Simulation summary

We ran LAK on trigonal Ge$_3$Bi$_{12}$SiTe$_{20}$ (P31m) and found that its theoretical widest gap in the density of states around E$_F$ is 0.378 eV and its theoretical ε(lowest unoccupied) − ε(highest occupied) is 0.000 eV.
We ran MACE-MPA-0 (machine-learned potential) on monoclinic La$_3$Co$_2$Ga$_3$ (C2/m) and found that its formation enthalpy is -0.51 eV atom⁻¹.
We ran PBEsol on a (001) slab of tetragonal Ba$_2$GeO$_4$ (I4/mmm) (12.9 Å slab) and found that its theoretical E$_g$ (direct) is 2.407 eV.
When Cs2Cu6S2TeSe (Cm) is calculated with LDA (remark: doubtful: it includes the strain energy of another functional's geometry), the formation enthalpy is -0.30 eV atom⁻¹.
When a (100) slab of monoclinic Al$_5$P$_2$As$_3$ (C2) (17.7 Å slab) is calculated with HSE06, the γ$_{surf}$ is 1.63 J/m².
We ran LDA on a (100) slab of orthorhombic RhAs (Pnma) (11.2 Å slab) and found that its electron work function is 5.15 eV.
When the (010) surface of SnGe5 (P21/m) (4.1 Å film, hydrogen-capped) is calculated with PBEsol, the IP is 4.86 eV.
When a neutral As vacancy (8-fold site) in Ti2SiAs3 (P-4m2) (48-atom cell, from the pure elements) is calculated with optB86b-vdW (remark: doubtful: it includes the strain energy of another functional's geometry), the energy of formation is 1.37 eV.
When a (001) film of TiTa2W8 (about 14 Å thick (on the ordered crystal's own axes), with Nb for the outermost W) is calculated with PBEsol, the mean distance to the closest neighbouring atom is 2.696 Å, the thickness between the outermost atoms is 12.80 Å and the nearest-neighbour separation between a substitutional atom and the host film is 2.626 Å.
We ran r2SCAN on Sb substituting for Ge in Mo4AlGeC2 (P-6m2) (1 in 4) and found that its unit-cell parameter a is 3.087 Å, its c-axis lattice parameter is 13.08 Å, its average bond length at the dopant site (6 nearest neighbors) is 2.783 Å and its volume change per atom is 1.452 %.
When zinc substituting for gallium in tetragonal TaMn$_2$Ga (P4/mmm) (1/8 substitution) is calculated with r2SCAN, the average DOS within approximately ±0.4 eV of the Fermi level is 0.616 states/eV per atom, the spin polarization P close to the Fermi level is -10.87 %, the total magnetic moment per cell is 25.44 Bohr magnetons and the largest on-site spin moment is 2.189 Bohr magnetons.
When hexagonal Mn$_5$Co (P$\bar{6}$2m) is calculated with PET-OMat-S (machine-learned potential), the volume per atom is 10.6 Å^3/atom.